{"compound": "monoclinic Mg3Cu8In", "space_group": "Cm", "system": "neutral antisite Cu on the Mg sublattice (next to 12 Cu, 1 In and 3 Mg), 36-atom cell", "method": "r²SCAN", "density of states within about 0.4 eV of the Fermi energy [states/eV per atom]": 0.371}
{"compound": "monoclinic Ag9Cu9Al16In2", "space_group": "Cm", "system": "far pair", "method": "HSE06", "density of states within about 0.4 eV of the Fermi energy [states/eV per atom]": 0.249}
{"compound": "D03 Fe3Al", "system": "substitutional Pt impurity at the Al site, 1 in 8", "method": "LDA", "density of states within about 0.4 eV of the Fermi energy [states/eV per atom]": 1.139, "spin polarization P close to the Fermi level [%]": -11.02, "net spin magnetisation per cell [μB]": 46.44, "maximum site-projected spin moment [μB]": 2.288}
{"compound": "monoclinic Au5Ag6Ga", "space_group": "C2/m", "system": "neutral Au vacancy (next to 6 Ag and 6 Au), 36-atom cell", "method": "SOGGA", "density of states within about 0.4 eV of the Fermi energy [states/eV per atom]": 0.302}